When an O atom (bonded to 2 In, 1 Ga and 1 Zn; to 3 In and 1 Ga without the defect; 2.31 Å from the defect) at an O vacancy (charge +2; the missing O was bonded to 1 In and 3 Zn; nearest metals Zn at 2.0 Å, In at 2.2 Å, Zn at 2.4 Å, Zn at 2.7 Å and Zn at 3.3 Å) in amorphous InGaZnO4 is calculated with LAK on r2SCAN geometries (remark: such values missed their lab check; a learned potential made the glass; includes a lasting rearrangement of the glass), the quadrupole coupling C_Q of ¹⁷O is -2.76 MHz.

When an O atom (bonded to 3 In and 1 Zn; 3.43 Å from the defect) at interstitial H (charge +1; as a hydroxyl; nearest metals Zn at 2.5 Å, Zn at 2.6 Å, Zn at 2.6 Å, Zn at 2.7 Å and Zn at 2.7 Å) in amorphous In-Zn oxide (In:Zn = 1:1) is calculated with r2SCAN (remark: such values missed their lab check; a learned potential made the glass; the structure isn't a minimum in HSE06; includes a lasting rearrangement of the glass), the quadrupole coupling C_Q of ¹⁷O is -1.89 MHz and the field-gradient asymmetry η is 0.81.

We ran HSE06 on r2SCAN geometries on an O atom (bonded to 2 In and 1 Ga; 3.63 Å from the defect) at an O vacancy (charge 0; the missing O was bonded to 2 In and 1 Ga; nearest metals Ga at 1.5 Å, In at 1.7 Å, In at 2.7 Å, Ga at 3.1 Å and Ga at 3.2 Å) in amorphous ternary oxide containing indium and gallium in a mole ratio of 1 to 1 (remark: such values missed their lab check; a learned potential made the glass) and found that its quadrupole coupling C_Q of ¹⁷O is 6.40 MHz.